First-principles data

With PBEsol on HSE06 geometries, we obtain for Ni on Zr's site in monoclinic ZrO2 (space group P21/c) (charge +1, spin 1/2, about C1 symmetry, nucleus: Zr with 7 O at 2.04 to 2.26 Å, 4.23 Å from the atom with the most spin) (remark: hardly checked against measurements for such a metal; a lower, rearranged state exists; the isotropic part is numerically unsure by about 3 MHz; the isotropic part lacks core polarization) an isotropic ⁹¹Zr hyperfine coupling a of -0.17 MHz.
With PBEsol on HSE06 geometries, we obtain for a nearest-neighbor Al_Hf–Ti_Hf pair in ordered Hf₀.₅Zr₀.₅O₂ (space group Pc) (polar orthorhombic phase, Hf and Zr in alternate (001) planes, charge 0, spin 1/2, about C1 symmetry, nucleus: Zr with 7 O at 2.01 to 2.28 Å, 2.25 Å from the atom with the most spin) (remark: a lower, rearranged state exists; the isotropic part is numerically unsure by about 3 MHz; the isotropic part lacks core polarization) an isotropic ⁹¹Zr hyperfine coupling a of 3.93 MHz.